DFT results

Formula & Symmetry & System & Functional & Defect formation energy [eV] \\
\hline
NbPd6Zn & P4/mmm & neutral Nb-on-Zn antisite, 32-atom cell, from the pure elements & MACE-MPA-0 (machine-learned potential) & 0.06 \\
Ga$_{4}$Se$_{3}$S & P-6m2 & neutral Va$_{\mathrm{Se}}$ center (site 3 of 3), 48 atoms per supercell, pure elements as reference & r2SCAN+D3(BJ)-ATM & 3.10 \\